compound; space group; case; method; remark; result
Cu5Si; #8; Zn_{Si} center, site fraction 1/6; HSE06; -; N(E) within ~0.4 eV of E_F 0.217 states/eV per atom
PdAsO4; #109; -; r2SCAN+SOC; -; N(E) within ~0.4 eV of E_F 0.326 states/eV per atom
SnIn3; #139; -; BEEF-vdW; doubtful; N(E) within ~0.4 eV of E_F 0.407 states/eV per atom
HgGa4Sb4Te; R3m; As substituting for Sb (site 3 of 4), 1 in 16; optPBE-vdW; doubtful: it includes the strain energy of another functional's geometry; energy of substitution -0.15 eV
MgCd2Se3; Cm; As substituting for Se (site 2 of 6), 1 in 12; HSE06; -; theoretical energy separation between the highest filled and lowest empty states 0.000 eV
SrGeN2; #14; -; LDA; -; electron band mass 0.30 m_0
Cr3V; #123; neutral Va_{Cr} center (next to 8 Cr), simulation box of 32 atoms; r2SCAN; -; N(E) within ~0.4 eV of E_F 0.742 states/eV per atom
KIBr2; R-3m; -; HSE06; -; "theoretical width of the largest electronic gap close to E_F 2.865 eV; theoretical energy separation between the highest filled and lowest empty states 2.865 eV"
(11-20) Cd2Th surface; #191; t_film = 12.5 Å; BEEF-vdW; doubtful: it includes the strain energy of another functional's geometry; surface formation energy 0.89 J/m^2
FeB-type ZrGe; -; -; PET-OMat-S (machine-learned potential); -; enthalpy of formation -0.81 eV/atom
Be2Si2AsP3; #6; -; SOGGA11; -; "G_Hill 56.65 GPa; VRH Young's modulus 141.8 GPa; maximum phonon frequency at Γ (simulation cell) 606.4 1/cm; ΔH_mix relative to BeSiP2 (Pmn21) and BeSiAs2 (Pmn21) 4.460 meV atom⁻¹; Poisson's ratio (Voigt–Reuss–Hill average) 0.251; polycrystalline P-wave velocity 7.605 km s⁻¹"
Pd13Fe3; #38; Cu_{Pd} center (site 3 of 7), site fraction 1/26; PBEsol; doubtful; total spin moment m_s of the cell 27.52 μB
MgTiPdIn; P4mm; -; HSE06; -; bulk elastic modulus 82 GPa
CuH3NCl; I213; S substituting for Cl, 1 in 8; HSE06; -; energy of substitution 2.36 eV
Cu2V; -; (101) surface slab, t_film ≈ 10 Å, surface ∥ parent {331}_cubic, outermost Cu → Ni; HSE06; -; N(E) within ~0.2 eV of E_F 0.613 states/eV per atom
GeSi5C5Sn; #3; neutral Vac_{Si} center (site 2 of 3), 24-atom supercell, referenced to the pure elements; r2SCAN; -; formation energy E_f 2.31 eV